{"formula": "O(2×2)/Ru(0001) surface with hcp-site O at 1/4 ML coverage", "case": "I atom (bonded to 3 Ru of the surface; one of 3 alike) of reacted SiI4 (split into ISi (on O and Ru) and 3 × I (on Ru)), adsorbed at an areal density of 0.99/nm²", "xc": "PBEsol ΔSCF on r2SCAN+rVV10 geometries", "remark": "its lab check passed, but had no case like this; other products may be lower", "binding energy Eb of the iodine 3d5/2 level with respect to the Fermi energy after calibration to one experimental line [eV]": 619.78}